| compound | space group | theory | remark | result |
|---|---|---|---|---|
| Ba<sub>8</sub>AuSb<sub>5</sub> | I-4 | r2SCAN+rVV10 | - | band gap pressure coefficient -33.9 meV/GPa; calculated band-gap deformation potential dE_g/d ln V 0.98 eV; calculated slope of the minimum direct gap vs. ln(V/V<sub>0</sub>) 1.14 eV; bulk modulus under hydrostatic loading 28.9 GPa |
| gittinsite (CaZrSi<sub>2</sub>O<sub>7</sub>) | - | r2SCAN meta-GGA | - | band gap pressure coefficient 35.3 meV/GPa; calculated band-gap deformation potential dE_g/d ln V -5.10 eV; calculated slope of the minimum direct gap vs. ln(V/V<sub>0</sub>) -4.65 eV; bulk modulus under hydrostatic loading 145 GPa |
| Ca<sub>3</sub>Zr<sub>3</sub>WN<sub>8</sub> | R-3m | r2SCAN meta-GGA | - | band gap pressure coefficient -6.5 meV/GPa; calculated band-gap deformation potential dE_g/d ln V 1.08 eV; calculated slope of the minimum direct gap vs. ln(V/V<sub>0</sub>) 1.08 eV; bulk modulus under hydrostatic loading 166 GPa |
| CsH<sub>2</sub>Br<sub>3</sub> | C2/c | r2SCAN+rVV10 | - | band gap pressure coefficient 16.4 meV/GPa; calculated band-gap deformation potential dE_g/d ln V -0.17 eV; calculated slope of the minimum direct gap vs. ln(V/V<sub>0</sub>) -0.17 eV; bulk modulus under hydrostatic loading 10.1 GPa |
| RhRuTaO<sub>6</sub> | P4<sub>2</sub>nm | r2SCAN meta-GGA | - | band gap pressure coefficient -5.9 meV/GPa; calculated band-gap deformation potential dE_g/d ln V 1.51 eV; calculated slope of the minimum direct gap vs. ln(V/V<sub>0</sub>) 1.28 eV; volume dependence of the magnetic moment, ∂ln m/∂ln V 0.50; bulk modulus under hydrostatic loading 258 GPa |
| BaRuVO<sub>6</sub> | P312 | r2SCAN meta-GGA | - | band gap pressure coefficient -4.0 meV/GPa; calculated band-gap deformation potential dE_g/d ln V 0.37 eV; calculated slope of the minimum direct gap vs. ln(V/V<sub>0</sub>) 0.39 eV; volume dependence of the magnetic moment, ∂ln m/∂ln V 0.09; bulk modulus under hydrostatic loading 93.9 GPa |
| Sr2LaTaO6 | P21/c | r2SCAN meta-GGA | - | band gap pressure coefficient 12.8 meV/GPa; calculated band-gap deformation potential dE_g/d ln V -1.72 eV; calculated slope of the minimum direct gap vs. ln(V/V<sub>0</sub>) -2.39 eV; bulk modulus under hydrostatic loading 134 GPa |
| KPrGeSe<sub>4</sub> | P2<sub>1</sub> | r2SCAN+rVV10 | 4f levels left out | band gap pressure coefficient -77.6 meV/GPa; calculated band-gap deformation potential dE_g/d ln V 1.83 eV; calculated slope of the minimum direct gap vs. ln(V/V<sub>0</sub>) 0.83 eV; bulk modulus under hydrostatic loading 23.5 GPa |
| cubic double perovskite lead magnesium tungstate | - | r2SCAN meta-GGA | - | band gap pressure coefficient -14.4 meV/GPa; calculated band-gap deformation potential dE_g/d ln V 2.13 eV; calculated slope of the minimum direct gap vs. ln(V/V<sub>0</sub>) -1.95 eV; bulk modulus under hydrostatic loading 148 GPa |
| 2H delafossite AuAlO<sub>2</sub> | - | r2SCAN meta-GGA | - | band gap pressure coefficient 8.4 meV/GPa; calculated band-gap deformation potential dE_g/d ln V -1.60 eV; calculated slope of the minimum direct gap vs. ln(V/V<sub>0</sub>) 3.31 eV; bulk modulus under hydrostatic loading 191 GPa |
| C<sub>26</sub>H<sub>22</sub>N<sub>4</sub>O<sub>10</sub>Zn<sub>2</sub> | P-1 | r2SCAN+rVV10 | - | band gap pressure coefficient -49.8 meV/GPa; calculated band-gap deformation potential dE_g/d ln V 0.96 eV; calculated slope of the minimum direct gap vs. ln(V/V<sub>0</sub>) 0.92 eV; bulk modulus under hydrostatic loading 19.3 GPa |
| AgGa(SO<sub>4</sub>)<sub>2</sub> | C2/m | r2SCAN meta-GGA | - | band gap pressure coefficient 64.7 meV/GPa; calculated band-gap deformation potential dE_g/d ln V -2.51 eV; bulk modulus under hydrostatic loading 38.8 GPa |
| Mn(SO4)F | C2/c | r2SCAN+U | - | band gap pressure coefficient 17.6 meV/GPa; calculated band-gap deformation potential dE_g/d ln V -0.91 eV; calculated slope of the minimum direct gap vs. ln(V/V<sub>0</sub>) -0.91 eV; volume dependence of the magnetic moment, ∂ln m/∂ln V 0.07; bulk modulus under hydrostatic loading 51.6 GPa |
| Ga<sub>6</sub>(BO<sub>3</sub>)<sub>5</sub>F<sub>3</sub> | P6<sub>3</sub>/m | r2SCAN meta-GGA | - | band gap pressure coefficient 60.2 meV/GPa; calculated band-gap deformation potential dE_g/d ln V -9.15 eV; calculated slope of the minimum direct gap vs. ln(V/V<sub>0</sub>) -9.12 eV; bulk modulus under hydrostatic loading 152 GPa |
| SrMgH<sub>4</sub> | Cmc2<sub>1</sub> | r2SCAN meta-GGA | - | band gap pressure coefficient -54.2 meV/GPa; calculated band-gap deformation potential dE_g/d ln V 2.12 eV; calculated slope of the minimum direct gap vs. ln(V/V<sub>0</sub>) 2.00 eV; bulk modulus under hydrostatic loading 39.1 GPa |
| monoclinic potassium hexachlorotellurate | - | r2SCAN+rVV10 | - | band gap pressure coefficient -138 meV/GPa; calculated band-gap deformation potential dE_g/d ln V 1.96 eV; calculated slope of the minimum direct gap vs. ln(V/V<sub>0</sub>) 0.79 eV; bulk modulus under hydrostatic loading 14.2 GPa |
| CoBO<sub>3</sub> | P-1 | r2SCAN+U | - | band gap pressure coefficient 19.5 meV/GPa; calculated band-gap deformation potential dE_g/d ln V -0.97 eV; calculated slope of the minimum direct gap vs. ln(V/V<sub>0</sub>) -0.91 eV; volume dependence of the magnetic moment, ∂ln m/∂ln V 0.04; bulk modulus under hydrostatic loading 49.8 GPa |
| α-NaOH | Cmcm | r2SCAN+rVV10 | - | band gap pressure coefficient 145 meV/GPa; calculated band-gap deformation potential dE_g/d ln V -4.26 eV; calculated slope of the minimum direct gap vs. ln(V/V<sub>0</sub>) -4.26 eV; bulk modulus under hydrostatic loading 29.3 GPa |
| CsRb5Br6 | C2/m | r2SCAN+rVV10 | - | band gap pressure coefficient 169 meV/GPa; calculated band-gap deformation potential dE_g/d ln V -2.59 eV; calculated slope of the minimum direct gap vs. ln(V/V<sub>0</sub>) -2.59 eV; bulk modulus under hydrostatic loading 15.3 GPa |
| Ca<sub>3</sub>BiTe | Cmce | r2SCAN+rVV10 | - | band gap pressure coefficient -19.4 meV/GPa; calculated band-gap deformation potential dE_g/d ln V 0.69 eV; calculated slope of the minimum direct gap vs. ln(V/V<sub>0</sub>) 0.19 eV; bulk modulus under hydrostatic loading 35.5 GPa |
| boron monoselenide | P-3m1 | r2SCAN+rVV10 | - | band gap pressure coefficient -197 meV/GPa; calculated band-gap deformation potential dE_g/d ln V 5.44 eV; bulk modulus under hydrostatic loading 27.6 GPa |
| silver hexafluorotitanate | P4<sub>2</sub>/mnm | r2SCAN meta-GGA | - | band gap pressure coefficient -79.5 meV/GPa; calculated band-gap deformation potential dE_g/d ln V 4.03 eV; calculated slope of the minimum direct gap vs. ln(V/V<sub>0</sub>) 4.03 eV; bulk modulus under hydrostatic loading 50.8 GPa |
| C<sub>10</sub>H<sub>8</sub>Cl<sub>2</sub>N<sub>2</sub>OPb | C2 | r2SCAN+rVV10 | - | band gap pressure coefficient -13.7 meV/GPa; calculated band-gap deformation potential dE_g/d ln V 0.20 eV; calculated slope of the minimum direct gap vs. ln(V/V<sub>0</sub>) 0.66 eV; bulk modulus under hydrostatic loading 14.3 GPa |
| AgCuNiF<sub>6</sub> | P-31c | r2SCAN+U | - | band gap pressure coefficient -28.2 meV/GPa; calculated band-gap deformation potential dE_g/d ln V 1.82 eV; calculated slope of the minimum direct gap vs. ln(V/V<sub>0</sub>) 1.83 eV; volume dependence of the magnetic moment, ∂ln m/∂ln V 0.38; bulk modulus under hydrostatic loading 64.8 GPa |